Simulation summary

the gas-phase protolysis GaF3 + CH3CH2OH → Ga(CH3CH2O)F2 + HF by PW6B95-D3(BJ)//ωB97X-D3(BJ) => ΔH_rxn at 298 K 14.9 kJ mol⁻¹
Hf–O bond cleavage in Hf(OH)₃-OHf(OH)₃ (a cluster model of HfO₂) by HF₂⁻ in aqueous solution, 4 extra explicit H2O, [etchant] = 1 M, incoming ligand coordinates to the metal first by ωB97M-V/SMD//B3LYP-D4 (remark: this method missed its lab check; includes the metal's uptake of water; the metal may hold too few waters; forms with a further bridge, which can be much lower, were left out) => G_rel of the reactant complex (RC) at 25 °C, with the infinitely separated reactants set to zero -122.6 kJ mol⁻¹, relative Gibbs energy of TS1 (Hf-F formation, 25 °C, separated reactants taken as zero) -82.5 kJ mol⁻¹, G(first intermediate) − G(separated reactants) at 25 °C (intermediate with the bond intact and a new non-water group on the metal) -152.8 kJ mol⁻¹, Gibbs free energy of TS2 (Hf–F bond formation) relative to the separated reactants at 25 °C -115.4 kJ mol⁻¹, ΔG of the second intermediate vs. separated reactants (bond intact, new ligand other than H2O on the metal, 25 °C) -185.9 kJ mol⁻¹, Gibbs free energy of TS3 (Hf-O bond cleavage) relative to the separated reactants at 25 °C -130.3 kJ mol⁻¹
amorphous In₂O₃ (a-In₂O₃), O atom (bonded to 3 In at 2.05 to 2.15 Å), quenched, defect-free, sample ID 6 by DFT-r2SCAN (remark: such values missed their lab check; a learned potential made the glass) => ¹⁷O quadrupole coupling constant (C_Q) 5.07 MHz, EFG tensor asymmetry 0.42
the reaction Ir(C2H4)2(Cp)* → Ir(C2H4)(Cp)* + C2H4* on Ir(111) precovered with 5.6 CO per nm², 1.61 nm² cell by RPBE//rev-vdW-DF2 (remark: DFT didn't follow the whole path) => ETS relative to the gas-phase reactant 3.44 eV
O-decorated V_N near the interface between Al₂O₃ and Al₀.₂₅Ga₀.₇₅N(0001), in the Al₀.₂₅Ga₀.₇₅N, 1.5 Å away from interface 1 with Al₂O₃, gallium face (0001) by HISS (remark: one site in one model; a metastable level in HSE06; the same calculation in HSE06 missed its lab check) => thermodynamic charge-state transition energy (0/-1) from the valence band top of Al₀.₂₅Ga₀.₇₅N 4.03 eV
zinc oxide, Au_Zn center, minimum-energy configuration at every charge state by DD-r²SCAN (remark: not checked against measurements) => relaxation volume (charge state -1, electron reservoir at the VBM) 8.6 Å3, relaxation volume at charge -1, Fermi level at the bottom of the conduction band 6.1 Å3, biaxial strain coefficient of the formation energy ((001) plane, tensile strain positive) in charge state -1, Fermi energy at the valence-band maximum -101 meV/%, rate of change of the formation energy with uniaxial-stress tensile strain along [100], q = -1, Fermi energy at the valence band edge, lowest value over orientations -38 meV/%, max. dE_f/dε over orientations (uniaxial stress ∥ [100], tensile ε > 0, q = -1, EF = E_VBM) -22 meV/%
dangling bond of Ge3≡Ge• type near the Ge(001)/GeO₂ interface, 1.5 Å into the Ge from interface 2, total charge 0, reaction: Ge• + HF → Ge-F + H by LC-ωPBE (remark: one path at one site in one model; not checked against measurements) => reaction energy at infinite separation of reactants and products 1.50 eV
a free-standing (0001) film of 6 cation layers cut from hexagonal (P-3m1) La2O3, indexed on a 3.9 × 3.9 × 6.1 Å cell, 2×2 cell, bare, doped with 1 Hf for La and 1 N for O per 53 Å² cell, dopants in the outermost cation layer by r²SCAN+rVV10 (remark: not checked against measurements; includes a lasting rearrangement of the host; the k-mesh can miss a band edge) => ionization energy of the surface near the dopants 4.58 eV, ionization energy I of the face farther from the dopants 5.02 eV, electron affinity of the surface near the dopants 1.45 eV, far-side electron affinity 1.89 eV, computed VBM–CBM gap (counting any surface states) 3.1 eV
HCOOH* decomposition into HCO* and OH* on the Ru(0001) surface carrying 1.9 chd per nm², 1.59 nm² cell, chd: 1,3-cyclohexadiene by RPBE//rev-vdW-DF2 => Ea from the adsorbed reactant 0.52 eV
F/Si₀.₅Ge₀.₅(100)-(2×1) at a coverage of one F on each dimer atom, etch step F2(g) → F (on a further Si) + F (on the site's neighbour Ge and a further Ge), with the surface's Ge-Ge parted (the first reaction of F2 near the Si-Ge back bond of (*Ge)2(*GeF)SiF), at a site with one Si that starts bonded to F at 1.59, Ge at 2.38, Ge at 2.39 and Ge at 2.46 Å, 1.22 nm² cell by HSE06-D3(BJ)//r²SCAN+rVV10 (remark: r2SCAN+rVV10 missed its lab check on barriers; another bond may react more easily; one random arrangement of the alloy) => E_act (adsorbed reactants → TS) 0.13 eV, transition-state energy minus the sum of the isolated reactant energies 0.14 eV, reverse barrier 5.20 eV, effective barrier (largest energy rise from an earlier to a later state along the pathway) 0.14 eV
a-In-Ga-O (cation ratio In:Ga = 2:1), O atom (bonded to 2 In and 2 Ga; 3.88 Å from the defect) at an O vacancy (charge 0; the missing O was bonded to 1 In and 2 Ga; nearest metals In at 1.8 Å, Ga at 1.8 Å, Ga at 2.7 Å, Ga at 3.0 Å and In at 3.6 Å) by LAK on r²SCAN geometries (remark: such values missed their lab check; a learned potential made the glass; the structure isn't a minimum in HSE06; it may ionize in a larger cell) => ¹⁷O quadrupole coupling constant (C_Q) 1.65 MHz
a-Al₂O₃/a-InGaZn₄O₇ stack, O atom (bonded to 2 Al at 1.78 to 1.92 Å and 2 Zn at 2.02 to 2.15 Å; 2.7 Å from the defect's centre; 0.2 Å into the amorphous Al2O3 from the interface) at an O vacancy with added F (charge +1; 2.1 Å into the amorphous Al2O3 from the interface) in a stack by HSE06 ΔSCF (remark: atoms' shifts narrowly missed their lab check; one small model of the interface) => defect-induced shift in the O 1s binding energy of the same atom 0.56 eV
SiH4 adsorbed on Si-terminated NiSi2(111) precovered with 9.5 Cl per nm², 1.15 nm² cell by rev-vdW-DF2 (remark: this method missed its lab check on clean surfaces; the surface itself rearranges) => adsorption energy ΔE_ads (exothermic negative) -0.18 eV, ΔE_ads relative to the clean surface (positive = weaker adsorption) 0.02 eV
a-Ga-Zn-O (cation ratio Ga:Zn = 5:1), Zn atom (bonded to 4 O; 3.32 Å from the defect) at an O vacancy holding two H (charge +2; as one H on metal and a hydroxyl; the missing O was bonded to 3 Ga; nearest metals Ga at 1.8 Å, Ga at 2.0 Å, Ga at 2.2 Å, Ga at 3.1 Å and Zn at 3.6 Å) by DFT-r2SCAN (remark: not checked against measurements; a learned potential made the glass; without the cell's charged background, about 0.2 eV higher per unit of positive charge; with the core hole its sign may differ) => Zn 1s XPS binding energy shift (initial-state approximation) referenced to the mean of all Zn sites in the defect-free film -0.13 eV, Zn 1s binding energy shift without final-state effects, relative to the same atom in the absence of the defect 0.00 eV
amorphous InGaZnO4 with 6.9 OH per nm², band of the bend of OH bonded to In and Zn (the lower in wavenumber of 2 such; one mode per cell) at the reacting site before the step O-H* + O-SiH2(NEt2)* → (O)2SiH2* + HNEt2 (earlier: SiH2(NEt2)2 binds at O-H and loses NEt2 as HNEt2), 1.2 nm² cell by DFT-PBEsol (remark: not checked against measurements; one small patch, and a learned potential made the glass; less sure, as it couples to atoms that were held) => infrared intensity per cell for polarization perpendicular to the surface 13 km/mol
α-cristobalite SiO₂(101) with single silanols (one OH per surface Si) at 4.9 per nm², reaction O-H* + V(NMe2)4 → O-V(NMe2)3* + HNMe2 (first ligand exchange), 1.63 nm² slab cell by rev-vdW-DF2//r²SCAN+rVV10 (remark: r2SCAN+rVV10 missed its lab check on barriers; a lower path may exist) => barrier height referenced to the adsorbed state 0.07 eV, ΔE‡ measured from the infinitely separated reactants -0.80 eV, activation energy of the reverse reaction starting from the adsorbed products 0.30 eV, maximum uphill energy along the full pathway through desorption, from any state to any later one 0.16 eV
V2N (P-31m), interstitial B, under 1 bar each of B2H6 and H2, if no compound forms by PBEsol on rescaled r²SCAN geometries (remark: not checked against measurements; the lowest interstitial has a host atom off its site, which may take a high barrier to reach; in the undisturbed crystal it would dissolve less, bind to vacancies more strongly and perhaps move faster) => log₁₀ solubility of B (B/host atomic ratio) at 100 °C -2.6
titanium (P6₃/mmc), Ru_Ti center by DFT-r2SCAN => μ(Ru) 0 μB, Ω_rel -4.8 Å3, closest Ru-Ti contact 2.53 Å
layered hexagonal (held flat) GaN with Mg on 16.7% of the cation sites and Hf on 16.7% of the cation sites, clamped to the wurtzite phase's (0001) plane at +2% biaxial strain, one quasi-random Ga32Mg8Hf8N48 cell by r²SCAN+rVV10 => effective coordination number around N 3.6, average bond length of N 1.958 Å
transfer of one hydrogen atom from (CH₃)₃CNH₂* to the surface, leaving CH₃C(CH₂)(CH₃)NH₂*, on Rh(111) initially covered with 1.9 EtCp groups/nm², simulation cell of 1.57 nm² in the surface plane by harmonic transition-state theory on rev-vdW-DF2 (remark: this method missed its lab check on clean surfaces' barriers; any barrier to entering the layer is left out; may be too fast, as any rise to the separated fragments isn't counted) => log10 of the probability of reaction per impinging gas molecule at 300 °C, provided the layer does not block it -1.7
monoclinic zirconium dioxide, nearest-neighbor Vac_O–Mg_Zr pair, q = -1, S = 1/2, 3-fold coordinated O site with a mean Zr–O distance of 2.09 Å, approximate C1 symmetry by DD-PBE0 on HSE06 geometries => sum of Mg atomic spin populations 0.05 electrons, sum of O atomic spin populations 0.29 electrons, sum of Zr atomic spin populations 0.65 electrons
a-Ga-Zn-O (cation ratio Ga:Zn = 1:1), O atom (bonded to 3 Ga; 2.12 Å from the defect) at an O vacancy (charge +2; the missing O was bonded to 2 Ga and 1 Zn; nearest metals Ga at 2.0 Å, Ga at 2.1 Å, Zn at 2.5 Å, Ga at 3.3 Å and Ga at 3.4 Å) by DFT-r2SCAN (remark: such values missed their lab check; a learned potential made the glass) => ¹⁷O quadrupole coupling constant (C_Q) 5.85 MHz, EFG tensor asymmetry 0.28
a-In-Ga-O (cation ratio In:Ga = 1:5), O atom (bonded to 1 In and 2 Ga; 3.50 Å from the defect) at interstitial H (charge -1; as a hydroxyl; nearest metals Ga at 2.2 Å, Ga at 2.4 Å, In at 2.7 Å, In at 3.0 Å and Ga at 3.2 Å) by HSE06 on r²SCAN geometries (remark: such values missed their lab check; a learned potential made the glass; metals trap two of the electrons, and in HSE06 such forms are almost never as stable as charge +1; includes a lasting rearrangement of the glass) => ¹⁷O quadrupole coupling constant (C_Q) 4.30 MHz
aqueous cleavage of the Si-O bond of Si(OH)2-O in the ring Si(OH)2O(SiH2O)2 (a cluster model of strained SiO2) by two HF, 3 additional explicit water molecules, 1 M preassociated etchant, associative pathway by ωB97M-V/C-PCM//B3LYP-D4 (remark: this method missed its lab check; the change with temperature is unreliable) => log10 of the reaction rate per bond in 1/s from the Eyring equation at 80 °C with the preassociated etchant complex at 1 M 1.5